optB88-vdW predicts that a (010)-oriented orthorhombic Hf3TiO8 surface in Immm (10.1 Å film) has a VBM depth below vacuum of 7.31 eV. rev-vdW-DF2 gives a 2D sheet of rhombohedral CdCl2 in R-3m (1 layer) a VBM depth below vacuum of 8.13 eV. PBE gives a (010)-oriented orthorhombic In2GaP2As surface in Imm2 (12.2 Å film) a VBM depth below vacuum of 4.95 eV. LDA predicts that a (110)-oriented cubic NaLiSe surface in F-43m (18.4 Å film) (remark: doubtful: the cells may differ in a second way, such as a distortion that only some of them made, so their differences needn't come from the stated change) has a VBM depth below vacuum of 4.47 eV.